Simulation summary

[r2SCAN] Ni4TiHf2As4 (Pm): DOS at the Fermi level (SOC included) = 0.19 per eV per atom
[r2SCAN] AlIn8Ca2 (P4/mmm): lightness (L*) = 91, a* = 1, b* (CIELAB color) = 1, CIELAB chroma C* = 1